{"compound": "intermetallic W2Ru5Ir", "space_group": "I4/mmm", "method": "r2SCAN", "lattice constant a [Å]": 5.430, "lattice constant c [Å]": 7.670}
{"compound": "monoclinic NbTe2", "space_group": "C2/m", "system": "Au substituting for Nb (site 2 of 2), 1 in 9", "method": "r2SCAN", "lattice constant a [Å]": 15.12, "lattice constant b [Å]": 3.742, "lattice constant c [Å]": 9.487, "mean distance from the doped site to its 6 nearest neighbours [Å]": 2.767, "change in volume per atom [%]": 1.264}
{"compound": "intermetallic YFe3Ni2", "space_group": "P6/mmm", "method": "r2SCAN", "lattice constant a [Å]": 4.938, "lattice constant c [Å]": 4.079}
{"compound": "NaNiAsO4", "space_group": "R-3", "system": "Sn substituting for As, 1 in 6", "method": "HSE06", "lattice constant a [Å]": 5.008, "lattice constant c [Å]": 26.43, "mean distance from the doped site to its 4 nearest neighbours [Å]": 1.948, "change in volume per atom [%]": 1.342}
{"compound": "ordered In0.375Ga0.375Al0.25N", "space_group": "C222", "method": "r2SCAN", "lattice constant a [Å]": 9.276, "lattice constant b [Å]": 9.350, "lattice constant c [Å]": 4.638}
{"compound": "intermetallic Ta2Mo", "space_group": "P-3m1", "method": "r2SCAN", "lattice constant a [Å]": 4.600, "lattice constant c [Å]": 5.596, "density [g/cm³]": 14.83, "mean distance to the nearest neighbour [Å]": 2.788, "shortest distance between two atoms [Å]": 2.782}
{"compound": "NbMo3Se6Te2", "space_group": "P1", "method": "r²SCAN+D3(BJ)", "lattice constant a [Å]": 3.363, "lattice constant b [Å]": 5.873, "lattice constant c [Å]": 13.85}
{"compound": "Sc8GeAs5", "space_group": "I-4", "method": "r2SCAN", "lattice constant a [Å]": 8.177, "lattice constant c [Å]": 8.160}